First-principles data

| formula | system | method | widest H–In–O angle [degrees] |
|---|---|---|---|
| gaseous InH3(OH2) | name: aquatrihydridoindium | ωB97X-D3(BJ) | 100 |